First-principles data

A B–Mg defect pair (B_{C}–Mg_{Si}) in 4H-SiC in P63mc, hexagonal (4H polytype, charge -2, spin 1/2, on the quasi-cubic site of C and the quasi-cubic site of Si, about C3v symmetry, nucleus: Si with 4 C at 1.82 to 1.91 Å, 4.95 Å from the atom with the most spin, mean of 3 alike) was studied in PBEsol on HSE06 geometries, where its local spin population from Voronoi analysis equals 0.006 electrons.

Si on Hf's site next to Sn on Hf's site in monoclinic HfO2 in P21/c (charge -1, spin 1/2, about C1 symmetry, nucleus: Hf with 7 O at 2.05 to 2.26 Å, 4.02 Å from the atom with the most spin) was studied in r²SCAN on HSE06 geometries (remark: this charge is never the stable one), where its local spin population from Voronoi analysis equals 0.008 electrons.